First-principles data

Calculations on CuYTe2 (Pnma) with r2SCAN+rVV10 yield a dNN(Cu–Te) of 2.55 Å and a dNN(Y–Te) of 2.97 Å.
With r²SCAN, we obtain for Al4Co5Fe (P4/mmm) a dNN(Fe–Co) of 2.43 Å and a dNN(Co–Al) of 2.45 Å.
With r²SCAN, we obtain for WZr6Te2 (P-62m) a dNN(Zr–W) of 2.71 Å and a dNN(Zr–Te) of 3.01 Å.
With r²SCAN, we obtain for Pd4EuK (F-43m) a Pd–Pd nearest-neighbor distance of 2.75 Å, a dNN(Eu–Pd) of 3.22 Å and a dNN(K–Pd) of 3.23 Å.
With r²SCAN, we obtain for CeMnSe3 (P21/m) a dNN(Mn–Se) of 2.57 Å and a dNN(Ce–Se) of 2.91 Å.
Calculations on NpMnNa2Se4 (P2/m) with r²SCAN yield a dNN(Mn–Se) of 2.77 Å, a dNN(Np–Se) of 2.79 Å and a dNN(Na–Se) of 2.98 Å.
Calculations on SnAu6Ag (Amm2) with r²SCAN yield a dNN(Ag–Au) of 2.87 Å, an Au–Au nearest-neighbor distance of 2.89 Å and a dNN(Au–Sn) of 2.91 Å.
With r²SCAN, we obtain for YCa3 (P4/nmm) an Y–Y nearest-neighbor distance of 3.47 Å, a dNN(Ca–Y) of 3.77 Å and a Ca–Ca nearest-neighbor distance of 3.88 Å.
With r2SCAN+U+rVV10, we obtain for AcMnKCl6 (P-31c) a dNN(Mn–Cl) of 2.55 Å, a dNN(Ac–Cl) of 2.89 Å and a dNN(K–Cl) of 3.09 Å.
Calculations on Ba4NaGe3S10Cl (P63) with r2SCAN+rVV10 yield a dNN(Ge–S) of 2.16 Å, a dNN(Na–S) of 2.76 Å, a dNN(Na–Cl) of 2.89 Å and a dNN(Ba–S) of 2.93 Å.
Calculations on Au4Pd3Mg2 (C2/m) with r²SCAN yield a dNN(Mg–Pd) of 2.79 Å and a dNN(Pd–Au) of 2.82 Å.
With r2SCAN+rVV10, we obtain for Cs2SHCl (P4/nmm) a dNN(H–S) of 1.35 Å, a dNN(H–Cl) of 2.59 Å, a dNN(Cs–Cl) of 3.60 Å and a dNN(Cs–S) of 3.60 Å.
With r2SCAN+U, we obtain for TlNiAtO6 (P312) a dNN(At–O) of 2.01 Å, a dNN(Ni–O) of 2.03 Å and a dNN(Tl–O) of 2.28 Å.
Calculations on MoV2RbO8 (P-1) with r2SCAN+U yield a dNN(V–O) of 1.61 Å, a dNN(Mo–O) of 1.89 Å and a dNN(Rb–O) of 2.99 Å.
Calculations on YbPdSn (Pnma) with r²SCAN yield a dNN(Pd–Sn) of 2.70 Å and a dNN(Yb–Pd) of 3.04 Å.
With r2SCAN+U+rVV10, we obtain for Co2LiNaCl6 (C2/c) a dNN(Co–Cl) of 2.24 Å, a dNN(Li–Cl) of 2.47 Å and a dNN(Na–Cl) of 2.70 Å.
Calculations on AlPd6Sr2P (R-3m) with r²SCAN yield a dNN(Pd–P) of 2.32 Å, a dNN(Pd–Al) of 2.48 Å and a dNN(Sr–Pd) of 3.28 Å.
Calculations on Mg2RhCu2 (R-3m) with r²SCAN yield a Cu–Cu nearest-neighbor distance of 2.55 Å and a dNN(Mg–Rh) of 2.60 Å.
With r2SCAN+rVV10, we obtain for Sn2Se2S (Immm) a dNN(Sn–S) of 2.69 Å and a dNN(Sn–Se) of 2.75 Å.
Calculations on LaAg2CsCl6 (C2/c) with r2SCAN+rVV10 yield a dNN(Ag–Cl) of 2.56 Å, a dNN(La–Cl) of 2.74 Å and a dNN(Cs–Cl) of 3.32 Å.
With r²SCAN, we obtain for GaCa5Si2 (I4/mcm) a Si–Si nearest-neighbor distance of 2.41 Å, a dNN(Ca–Si) of 3.09 Å and a dNN(Ca–Ga) of 3.29 Å.
Calculations on Ga4Zn3MgSr2 (P-4m2) with r²SCAN yield a dNN(Zn–Ga) of 2.52 Å, a dNN(Mg–Ga) of 2.68 Å and a dNN(Sr–Zn) of 3.32 Å.
With r2SCAN+rVV10, we obtain for C4H4N2 (P21/c) a dNN(C–H) of 1.09 Å and a dNN(C–N) of 1.33 Å.
With r²SCAN, we obtain for Pd2CaP2 (P4/mmm) a P–P nearest-neighbor distance of 2.20 Å, a dNN(Pd–P) of 2.49 Å and a dNN(Ca–P) of 3.10 Å.
Calculations on Ga4Co2Fe (I4/mmm) with r²SCAN yield a dNN(Co–Ga) of 2.47 Å and a dNN(Fe–Ga) of 2.47 Å.
Calculations on Ce5Nd3N8 (R-3m) with r²SCAN yield a dNN(Ce–N) of 2.51 Å and a dNN(Nd–N) of 2.59 Å.
With r²SCAN, we obtain for Ba2NiZn2 (R-3m) a dNN(Ni–Zn) of 2.49 Å and a dNN(Ba–Zn) of 3.25 Å.
Calculations on SrTiP2O8 (C2/c) with r²SCAN yield a dNN(P–O) of 1.51 Å, a dNN(Ti–O) of 1.88 Å and a dNN(Sr–O) of 2.63 Å.
Calculations on Bi2Sr2KRb (P4mm) with r2SCAN+rVV10 yield a dNN(Sr–Bi) of 3.36 Å, a dNN(K–Bi) of 3.56 Å and a dNN(Rb–Bi) of 3.62 Å.
With r²SCAN, we obtain for Ir6WV (P-6m2) an Ir–Ir nearest-neighbor distance of 2.69 Å, a dNN(V–Ir) of 2.69 Å and a dNN(W–Ir) of 2.70 Å.
Calculations on AgRhSe2 (C2/m) with r²SCAN yield a dNN(Rh–Se) of 2.48 Å and a dNN(Ag–Se) of 2.54 Å.
Calculations on BiLi6RbO6 (R-3m) with r²SCAN yield a dNN(Li–O) of 1.96 Å, a dNN(Bi–O) of 2.13 Å and a dNN(Rb–Li) of 3.03 Å.